Crystal	Space group	System	Method	Result
AgZnInSe3	Cm	-	SOGGA	ΔHf -0.4 eV per atom
Ti2MnIr2PdAl2	P-4m2	+2.4% biaxial strain in the (001) plane	MACE-MPA-0 (machine-learned potential)	mean atomic volume 14 Å^3/atom